{"formula": "orthorhombic Ca2SiSe4", "sg": "No. 40", "xc": "LDA", "hole eff. mass (directional harmonic avg.) [m0]": 1.060}
{"formula": "monoclinic HfVGe4", "sg": "No. 12", "xc": "LDA", "density of states N(E) averaged over approximately EF ± 0.2 eV [states/eV per atom]": 0.508}